Computed values

Within r2SCAN meta-GGA, BeScON in P3m1 is found to have a density of 3.63 g/cm³, an energy above competing phases of 204 meV/atom and a cohesive energy of 6.24 eV/atom.
Within r2SCAN+rVV10, MnGeTe2 in P4/mmm is found to have a density of 6.31 g/cm³, an energy above competing phases of 42 meV/atom, a cohesive energy of 3.40 eV/atom and a states at Fermi level of 0.00 per eV per atom.
Within r2SCAN meta-GGA, half-Heusler LiMgSb in F-43m is found to have a density of 3.48 g/cm³, an energy above competing phases of -85 meV/atom and a cohesive energy of 2.65 eV/atom.
ZrCuSn2 in P4/nmm was studied in r2SCAN meta-GGA, where its density equals 8.11 g/cm³, its energy above competing phases equals -4 meV/atom, its cohesive energy equals 4.36 eV/atom and its states at Fermi level equals 0.49 per eV per atom.
Pb2InNb3O10 in Pmc21 was studied in r2SCAN meta-GGA, where its density equals 6.64 g/cm³, its energy above competing phases equals 79 meV/atom and its cohesive energy equals 5.81 eV/atom.
Within r2SCAN+rVV10, K2O in Pnma is found to have a density of 2.71 g/cm³, an energy above competing phases of 18 meV/atom and a cohesive energy of 2.76 eV/atom. Measurements on K2O (Fm-3m) find a density of 2.3 g/cm³ (298 K) and a cohesive energy of 2.73 eV per atom (atomization enthalpy at 298 K, from measured heats, thermochemical cycle).
Within r2SCAN+rVV10, CsClO2 in Cmcm is found to have a density of 3.78 g/cm³, an energy above competing phases of 350 meV/atom and a cohesive energy of 2.80 eV/atom.
Within GGA-PBEsol, SrHf3S6 in C2/m is found to have a density of 5.82 g/cm³ and a states at Fermi level of 0.32 per eV per atom.